1. clean Cu(111), 0.66 nm² cell: RPBE//r2SCAN+rVV10 vacuum level relative to the Fermi level 4.66 eV
2. TiSi2 in Fddd, freestanding 1.07 nm thick membrane with (001) surface orientation, made, with a the shortest axis and c the longest, 5 atomic layers, with 5.1 F atoms/nm² adsorbed in an ordered layer on the top face: r²SCAN (remark: this method missed its lab check on elements' work functions) (Φ_top + Φ_bottom)/2 4.73 eV
3. WC in P-6m2, free-standing 1.09 nm diameter [2-1-10] nanowire, 26 atoms per repeat, as W13C13: PBEsol on rescaled r2SCAN geometries (remark: this method missed its lab check on elements' work functions) workfunction ϕ 4.66 eV
4. pseudomorphic Cu on Ta(110), 2 monolayers: r2SCAN+rVV10 vacuum level relative to the Fermi level 4.39 eV, shortest bond from the contact layer to a substrate Ta atom 2.62 Å, Bader charge per atom in the first layer -0.31 e, magnitude of the Hirshfeld spin moment per top-layer atom 0.00 μ_B, d-band centre of the outermost atomic layer, referenced to the Fermi energy -2.14 eV
5. MoSi2 in I4/mmm, free-standing 0.59 nm thick (101) film, 6 atomic layers, both faces Si-terminated and cut 0.99 Å above the next Mo layer, with 7.4 O atoms/nm² adsorbed in an ordered layer on the top face: RPBE on rescaled r2SCAN geometries (remark: this method missed its lab check on elements' work functions) (Φ_top + Φ_bottom)/2 5.55 eV
6. pseudomorphic Hf on clean ZrN(100), 3 monolayers: r2SCAN+rVV10 vacuum level relative to the Fermi level 4.17 eV, shortest bond from the contact layer to a substrate N atom 2.22 Å, Bader charge per atom in the first layer 0.23 e, magnitude of the Hirshfeld spin moment per top-layer atom 0.56 μ_B, d-band centre of the outermost atomic layer, referenced to the Fermi energy 1.74 eV
7. adsorbed CO layer on Mo–N-terminated β-phase Mo2N(001), 1.08 nm² cell: rev-vdW-DF2 work function of the adsorbate-covered surface at 9.3 per nm² 5.61 eV, average Bader charge per adsorbate at a coverage of 9.3 nm⁻² -0.27 e, work function of the adsorbate-covered surface at 11.1 per nm² 5.65 eV, average Bader charge per adsorbate at a coverage of 11.1 nm⁻² -0.25 e, work function of the adsorbate-covered surface at 12.0 per nm² 5.87 eV, average Bader charge per adsorbate at a coverage of 12.0 nm⁻² -0.36 e
8. single Bi atom on freestanding pristine monolayer NbS2 in the 1H phase, where it lands, in a periodic sheet of 48 atoms: rev-vdW-DF2 electron work function at the surface on the atom's side 5.25 eV
9. NiSi in Pnma, freestanding 0.83 nm thick membrane with (010) surface orientation, made, 5 atomic layers: r²SCAN (remark: this method missed its lab check on elements' work functions) workfunction ϕ 4.88 eV
10. layer of H* adatoms on Si-terminated TiSi(210) (axis convention b < c < a), 0.97 nm² cell: rev-vdW-DF2 work function of the adsorbate-covered surface at 8.2 per nm² 4.56 eV, average Bader charge per adsorbate at a coverage of 8.2 nm⁻² -0.57 e, work function of the adsorbate-covered surface at 10.3 per nm² 4.52 eV, average Bader charge per adsorbate at a coverage of 10.3 nm⁻² -0.58 e, work function of the adsorbate-covered surface at 12.3 per nm² 4.39 eV, average Bader charge per adsorbate at a coverage of 12.3 nm⁻² -0.59 e
11. adsorbate layer of C6H6 on Al3Ti(110) with Al termination, 1.4 nm² cell: rev-vdW-DF2 work function of the adsorbate-covered surface at 0.7 per nm² 4.00 eV, average Bader charge per adsorbate at a coverage of 0.7 nm⁻² -0.04 e, work function of the adsorbate-covered surface at 1.4 per nm² 3.85 eV, average Bader charge per adsorbate at a coverage of 1.4 nm⁻² -0.05 e, work function of the adsorbate-covered surface at 2.1 per nm² 3.83 eV, average Bader charge per adsorbate at a coverage of 2.1 nm⁻² -0.06 e
12. Al in Fm-3m, isolated [100] nanowire with a diameter of 0.45 nm, made, 4 atoms per repeat: r²SCAN (remark: this method missed its lab check on elements' work functions; magnetic here, unlike the bulk, perhaps spuriously; counted from a Fermi level inside its gap) workfunction ϕ 4.25 eV